Computed values

Within GW (G₀W₀@PBE), TaVO5 [Pm] (at 15 GPa) is found to have a calculated bandgap of 2.45 eV.